Computed values

Formula & Space group & Case & Functional & Result \\
\hline
ScInTe$_{3}$ (scandium indium telluride) & Cmc2$_{1}$, orthorhombic & - & r²SCAN+rVV10 & phonon mean free path at 50% cumulative lattice thermal conductivity at 300 K (BTE, r2SCAN) 52.7 nm \\
Tl$_{4}$As$_{2}$S$_{5}$ & Cm, monoclinic & - & r²SCAN+rVV10 & formation energy per atom -0.33 eV/atom \\
YMoO$_{3}$ (yttrium molybdenum oxide) & Pnma, orthorhombic & - & HSE06+D3 & magnetic moment per atom 0.00 μ_B/atom \\
YZr2Sn & I4/mmm & - & r2SCAN & formation energy per atom -0.33 eV/atom \\
Zn$_{2}$Si$_{2}$AsP$_{3}$ & C2, monoclinic & - & HSE06 & calculated band gap 1.87 eV \\
W2AlSi3 & P4mm & (001) surface & r2SCAN & γ$_{surf}$ 2.24 J m⁻² \\
D022 TaNi3 & I4/mmm & - & Ziman's formula (on r²SCAN's electron-phonon coupling, with PBEsol's spin-orbit correction) & temperature coefficient of resistivity (TCR) due to electron-phonon scattering at 300 K 0.374 % per K \\
Y3Te4 & Pbam & - & r2SCAN & G-modulus 26 GPa; modulus of elasticity 63 GPa \\